DFT results

| Compound | Symmetry | System | Theory | ¹¹B quadrupolar coupling constant CQ [MHz] | Local spin population from Voronoi analysis [electrons] |
|---|---|---|---|---|---|
| h-BN | P63/mmc | N on B's site, at the measured lattice, charge +1, spin 1/2, about D3h symmetry, nucleus: B with 3 N at 1.44 to 1.46 Å, 5.0 Å from the atom with the most spin, mean of 6 alike | r2SCAN on HSE06 geometries | 3.71 | 0.000 |